DFT results

IrNaS₂ (P3̄m1) by HSE06 → calculated least direct gap 2.36 eV
Na2GeO3 (Cmc21) by HSE06 → calculated least direct gap 5.19 eV